Computed values

* tetragonal MgIn2SnAs4 [I-42m, #121], interstitial N (N_{i}): the study of a defect (r2SCAN+rVV10, against HSE06's band edges, with one trapped carrier's self-interaction removed) energy of formation of the defect with the Fermi energy at the gap centre, in the growth limit that favours it 3.24 eV, interstitial formation energy at mid-gap (elemental reference) 2.21 eV